DFT results

When Fe3Co5 (Pm, monoclinic) is calculated with EAM (force field) (remark: doubtful; without LO-TO splitting), the top zone-centre optical mode is 328 cm^-1.
When an ultrathin sheet of ordered Hf0.5Zr0.5SnSe4 (+2.4% in-plane uniaxial strain perpendicular to the shortest lattice vector, other dimensions fixed) is calculated with MACE-MPA-0 (machine-learned potential) (remark: without LO-TO splitting), the top zone-centre optical mode is 196 cm^-1.
We ran GGA-PBEsol on TiW (P21/m) (+1.5% biaxial strain in the (001) plane) (remark: without LO-TO splitting) and found that its top zone-centre optical mode is 266 cm^-1.
When PbZnS2 (P3m1, trigonal) is calculated with DFT-LDA (remark: without LO-TO splitting), the top zone-centre optical mode is 319 cm^-1.